formula, space group, system, functional, result
Cu2GeSSe2 (100), Cmc21, 17.3 Å thick layer, PET-OMat-S (machine-learned potential), γ_surf 0.14 J/m^2
C11b MoGe2, -, "lead atom occupying a molybdenum lattice site (Pb_Mo), sublattice concentration 1/9", HSE06 hybrid DFT, ΔE_sub 5.83 eV
Sb2S3, P21/c, "sheet, 4 layers", rVV10, cleavage energy E_cl 0.47 J/m^2
ordered PtSSe0.5Te0.5, P3m1, -, rVV10, electronic DOS in a window of about ±0.4 eV centered on the Fermi energy 0.287 states/eV per atom